The 11 non-hydroxyl O atoms (those within 4 Å of the defect) at interstitial H (charge -1; as a hydroxyl; nearest metals In at 2.7 Å, In at 2.8 Å, Ga at 3.2 Å, In at 3.5 Å and Zn at 3.5 Å) in amorphous InGaZnO4 (cooled at 270 K/ps) was studied in r²SCAN (remark: not checked against measurements; a learned potential made the glass; it may ionize in a larger cell; metals trap two of the electrons, and in HSE06 such forms are almost never as stable as charge +1; without the cell's charged background, about 0.2 eV higher per unit of positive charge), where its mean initial-state O 1s binding-energy shift (relative to the same atoms without the defect) equals -0.11 eV.